1. POF [P21, No. 4]: GW (G₀W₀@HSE06) calculated band gap 7.37 eV
2. Sn2PtS3Se3 [P3m1, No. 156], +1.6% biaxial strain in the (0001) plane: r²SCAN+D3(BJ) calculated band gap 0.38 eV
3. Sn2Si5C [I-4, No. 82], +3.6% biaxial strain in the (001) plane, other dimensions held: PBE0 calculated band gap 1.26 eV
4. ZrAgGe2 [P4/nmm, No. 129]: WC calculated band gap 0.00 eV